Calculated properties

1. PdNb2Se6 (C2/m): rev-vdW-DF2 (remark: doubtful: it includes the strain energy of another functional's geometry) formation energy per atom -0.7 eV atom⁻¹
2. tetragonal YInBi2 (P4/mmm): PET-OMat-S (machine-learned potential) formation energy per atom -0.4 eV atom⁻¹
3. Ba3IrC3N3 (P63/m): HSE (remark: doubtful: it includes the strain energy of another functional's geometry) formation energy per atom -0.7 eV atom⁻¹
4. Ba6O5F (C2/m): optB88-vdW (remark: doubtful: it includes the strain energy of another functional's geometry) formation energy per atom -3.0 eV atom⁻¹
5. orthorhombic Rb2Cs2Au8As3P (C222): r²SCAN formation energy per atom -0.4 eV atom⁻¹
6. monoclinic Ti2Se (C2/m): r2SCAN+SOC (remark: doubtful: it includes the strain energy of another functional's geometry) formation energy per atom -0.9 eV atom⁻¹
7. monoclinic BaAgCrTe3 (P21/m): vdW-DF2 (remark: doubtful: it includes the strain energy of another functional's geometry) formation energy per atom -0.5 eV atom⁻¹
8. Mg4SnTe2Se3 (Cm): GGA-PBEsol formation energy per atom -0.8 eV atom⁻¹
9. Ga4Te2SeS (Pm): SCAN (remark: doubtful: it includes the strain energy of another functional's geometry) formation energy per atom -0.5 eV atom⁻¹
10. orthorhombic Ba6Au3AsP2 (Immm): rSCAN (remark: doubtful: it includes the strain energy of another functional's geometry) formation energy per atom -1.1 eV atom⁻¹
11. CaCuAl (Pnma): PET-OMat-S (machine-learned potential) formation energy per atom -0.3 eV atom⁻¹
12. monoclinic Sr2Cu2HfSe5 (C2/m): optPBE-vdW (remark: doubtful: it includes the strain energy of another functional's geometry) formation energy per atom -1.3 eV atom⁻¹
13. orthorhombic dicalcium manganate (Ca2MnO4) (Pbam): r2SCAN+rVV10 (remark: doubtful: it includes the strain energy of another functional's geometry) formation energy per atom -2.8 eV atom⁻¹
14. orthorhombic Cd2ZnSeTe2 (Cmc21): r²SCAN formation energy per atom -0.6 eV atom⁻¹
15. orthorhombic AZTS (Ag2ZnSnS4) (Pmc21): r²SCAN formation energy per atom -0.5 eV atom⁻¹
16. monoclinic SbGaTe3 (P21/m): MACE-MPA-0 (machine-learned potential) (remark: doubtful: it includes the strain energy of another functional's geometry) formation energy per atom -0.2 eV atom⁻¹
17. orthorhombic Ba2AgPd3Zn4 (C222): r2SCAN+SOC (remark: doubtful: it includes the strain energy of another functional's geometry) formation energy per atom -0.4 eV atom⁻¹
18. trigonal Sr2Ni4GeSi (P-3m1): r²SCAN formation energy per atom -0.5 eV atom⁻¹
19. monoclinic CaAgGe2 (P21/m): HSE (remark: doubtful: it includes the strain energy of another functional's geometry) formation energy per atom -0.3 eV atom⁻¹
20. monoclinic In3Ga4AlAs8 (Pm): SCAN (remark: doubtful: it includes the strain energy of another functional's geometry) formation energy per atom -0.3 eV atom⁻¹
21. hexagonal SrAu2Ga (P63/mmc): r2SCAN+SOC (remark: doubtful: it includes the strain energy of another functional's geometry) formation energy per atom -0.6 eV atom⁻¹
22. monoclinic In3Au2Sb3P2 (C2/m): r²SCAN formation energy per atom 0.0 eV atom⁻¹
23. tetragonal MgPd4Ag4 (I4/mmm): GGA-PBEsol formation energy per atom -0.2 eV atom⁻¹
24. A15 Cr3Ge: GGA-PBEsol formation energy per atom -0.2 eV atom⁻¹
25. monoclinic Mo4Mn5CrFe2 (C2/m): r²SCAN (remark: doubtful: the reference from which the result counts may be unsound) formation energy per atom 0.3 eV atom⁻¹
26. orthorhombic TiNb3Mo4 (Pmmm): vdW-DF-cx (remark: doubtful: it includes the strain energy of another functional's geometry) formation energy per atom -0.1 eV atom⁻¹
27. tetragonal HfPd2Si2 (I4/mmm): GGA-PBEsol formation energy per atom -0.8 eV atom⁻¹
28. Ba3Ag8 (Immm): r²SCAN formation energy per atom -0.2 eV atom⁻¹
29. monoclinic Fe3CoNi6 (P21/m): r2SCAN+rVV10 (remark: doubtful: it includes the strain energy of another functional's geometry) formation energy per atom -0.1 eV atom⁻¹
30. HfMoN (P4/nmm): MACE-MPA-0 (machine-learned potential) formation energy per atom -1.2 eV atom⁻¹
31. rhombohedral AgCuF6 (R-3): r2SCAN+rVV10 (remark: doubtful: it includes the strain energy of another functional's geometry) formation energy per atom -1.4 eV atom⁻¹
32. tetragonal Ti2Pt (I4/mmm): r²SCAN formation energy per atom -0.8 eV atom⁻¹